[HSE06] AlIn3P3As [Pmm2], neutral arsenic vacancy (V_{As}), 32-atom supercell (remark: doubtful: the moment doesn't fit the electron count, so bands are partly filled on this k-mesh): calculated widest gap near the Fermi level = 0.532 eV, calculated gap between filled and empty levels = 0.000 eV, net spin moment of the cell = 0.756 μB, largest spin moment on one atom = 0.069 μB